With LDA, we obtain for a N-on-C substitution (site 2 of 5) in trigonal SiC (space group P3m1, No. 156) (substitution level 1/20) a theoretical maximum gap around the Fermi energy of 1.162 eV and a theoretical ε(lowest unoccupied) − ε(highest occupied) of 0.000 eV. In experiments on undoped SiC (4H, P63mc), the band gap is 3.27 eV (indirect, exciton gap).

With WC, we obtain for the (111) face of fcc Co (4.0-Å-thick slab) a DOS(EF) of 0.738 states/eV per atom, a spin polarization near the Fermi level of -57.05 % and a maximum spin magnetic moment on a single atom of 1.716 μ_B.

Calculations on SiGe5 (space group I-4m2) with PBE (remark: doubtful: it includes the strain energy of another functional's geometry) yield a ΔEf of 0.03 eV/atom.

With PBE, we obtain for the (112̄0) face of CuPt-ordered Ga₂PAs (space group R3m, No. 160) (8.0-Å-thick slab) a valence band maximum below the vacuum level of 5.04 eV.